Simulation summary

Compound; Space group; Case; Functional; Result
Pt3Sn2; Cmcm; neutral Pt vacancy (9-fold site), 30-atom cell; DFT-r2SCAN; density of states within about 0.4 eV of the Fermi level 0.364 states/eV per atom
HfAuAl; No. 157; -; r²SCAN+SOC; density of states within about 0.4 eV of the Fermi level 0.421 states/eV per atom
TiPdZn2; No. 216; -; DFT (LDA); density of states within about 0.4 eV of the Fermi level 0.495 states/eV per atom
MnGa2SbO8; No. 65; Si substituting for Ga, sublattice concentration 1/4; HISS; "density of states within about 0.4 eV of the Fermi level 0.047 states/eV per atom; spin polarisation near the Fermi level 99.96 %; net spin moment of the cell 5 μB; largest spin moment on one atom 2.748 μB"
CaIr4Zn8; No. 139; Au substituting for Ir, 25% Au-doped; DFT (LDA); density of states within about 0.4 eV of the Fermi level 0.382 states/eV per atom
NbVGe2Sb2; No. 99; neutral Nb vacancy, supercell of 24 atoms; DFT-HSE06; density of states within about 0.4 eV of the Fermi level 0.255 states/eV per atom
211 MAX phase Ti2AlC; -; Li substituting for Al, sublattice concentration 1/8; mBEEF; density of states within about 0.4 eV of the Fermi level 0.475 states/eV per atom
FeCo5Ga2; No. 139; neutral Fe-on-Ga antisite, supercell of 32 atoms; r²SCAN+rVV10; "density of states within about 0.4 eV of the Fermi level 0.600 states/eV per atom; spin polarisation near the Fermi level -49.39 %; net spin moment of the cell 47.69 μB; largest spin moment on one atom 3.071 μB"
Sc5SiS5; No. 12; -; DFT (LDA); density of states within about 0.4 eV of the Fermi level 0.228 states/eV per atom
ZrNi2Si2; No. 139; Cr substituting for Zr, sublattice concentration 1/5; HSE03; "density of states within about 0.4 eV of the Fermi level 0.409 states/eV per atom; spin polarisation near the Fermi level 4.20 %; net spin moment of the cell 2.764 μB; largest spin moment on one atom 3.895 μB"
VRhNi2; P4/mmm; -; DFT-r2SCAN; "density of states within about 0.4 eV of the Fermi level 1.000 states/eV per atom; shear modulus (Hill average) 123.5 GPa; Young's modulus (Hill average) 318.0 GPa; elastic constant C11 363.2 GPa; elastic constant C12 206.9 GPa; elastic constant C13 186.4 GPa"
A15 Nb3Ir; -; Ge substituting for Ir, sublattice concentration 1/8; r²SCAN+SOC; density of states within about 0.4 eV of the Fermi level 0.698 states/eV per atom